DFT results

At the LDA level, AlB2N3 (Cm) (pressurized to 4 GPa) shows a mean atomic volume of 8 Å³ per atom.

At the HISS level, Sc3ZnN (P63/m) shows a computed band gap E_g of 0.0 eV.

At the GGA-PBEsol level, Fr3Cs3H2Cl4 (C2/m) shows a mean atomic volume of 39 Å³ per atom.

According to r²SCAN, GdCuO2 (P63/mmc) has a lowest zone-centre optic mode frequency (negative when imaginary) of 28.99 cm^-1.